B3LYP-D4/C-PCM run on first transition state in the aqueous cleavage of the Si-O bond of Si(OH)F2-OH by water, 3 further explicit waters, in pure water, associative path; at this point: Si-O forms finished: d(Si–O) for the bond to the leaving group = 1.615 Å, magnitude of the imaginary wavenumber = 45 1/cm, length of the forming Si–O bond = 2.347 Å, attack angle relative to the bond to the leaving group = 87 degrees